* ZrRuIr2 in P4/mmm: PBEsol+DMFT largest lasting moment of a d shell in the paramagnet 0.210 μB, largest instantaneous moment of a d shell 1.542 μB, mass enhancement of the quasiparticles 1.104
* (10-10)-oriented hexagonal In1 Pd3 surface in No. 194, 9.8 Å slab: GGA-PBEsol (remark: doubtful) density of states within about 0.2 eV of the Fermi level 0.785 states/eV per atom
* monoclinic La2 O6 Pd1 Sc1 in No. 12, F incorporated on the O sublattice (F_O) (4-fold site), 1 in every 18 substituted: r²SCAN substitution energy -1.1 eV
* (100)-oriented tetragonal In1 Pt2 Ti2 surface in No. 127, 11.0 Å slab: GGA-PBEsol surface energy 2.1 J/m²
* (100)-oriented tetragonal F1 Pr1 S1 surface in No. 129, 5.8 Å slab: GGA-PBEsol largest spin moment on one atom 1.919 μB
* (11-20)-oriented rhombohedral Fe2 Ni1 Pt1 surface in No. 166, 5.2 Å slab: HSE12s net magnetic moment 2.1 μB per atom
* ZnInGeN3 in P21, Al substituting for Ge, 1 in 6: LDA (remark: doubtful: it includes the strain energy of another functional's geometry) substitution energy -0.6 eV
* monoclinic Ga1 Mg3 Zn8 in No. 8, neutral missing Zn atom (V_Zn) (site 5 of 6), 36-atom simulation cell, with respect to the elemental phases: PET-MAD-S 1.6 (machine-learned potential) formation energy 0.2 eV
* monoclinic Sn4 Sr1 in No. 15, Pb incorporated on the Sn sublattice (Pb_Sn) (11-fold site), 1 in every 24 substituted: mBEEF density of states within about 0.4 eV of the Fermi level 0.464 states/eV per atom
* (110)-oriented tetragonal Al4 Ga4 Mg5 surface in No. 87, 7.7 Å slab: SevenNet-l3i5 (machine-learned potential) surface energy 0.6 J/m²
* orthorhombic Au1 Rh3 Zn4 in No. 47, Ag incorporated on the Au sublattice (Ag_Au), 1 in every 4 substituted: r²SCAN substitution energy 0.4 eV
* BaSr3V2O8 in Amm2: r²SCAN density of states within about 0.4 eV of the Fermi level 0.282 states/eV per atom, spin polarisation near the Fermi level 96.27 %, largest spin moment on one atom 1.054 μB, energy of mixing from Sr2VO4 and Ba2VO4 in the I4/mmm structure 15.67 meV/atom
* (010)-oriented orthorhombic Au1 Ca1 Sr2 surface in No. 62, 5.2 Å slab: GGA-PBEsol work function 2.4 eV
* (110)-oriented tetragonal Mn1 Nb4 Ta3 surface in No. 123, 6.8 Å slab: HSE (remark: doubtful: the cells may be in different spin or electronic states, so their differences needn't come from the stated change) density of states within about 0.2 eV of the Fermi level 0.697 states/eV per atom
* tetragonal O12 W4 Zr1 in No. 139, Ta incorporated on the W sublattice (Ta_W), 1 in every 8 substituted: r²SCAN lattice constant a 7.636 Å, lattice constant c 7.325 Å, mean distance from the doped site to its 6 nearest neighbours 1.975 Å, change in volume per atom 0.355 %
* hexagonal Al2 B1 Fe6 in No. 189, neutral missing Fe atom (V_Fe) (13-fold site), 27-atom simulation cell, with respect to the elemental phases: PET-OMat-S (machine-learned potential) formation energy 1.5 eV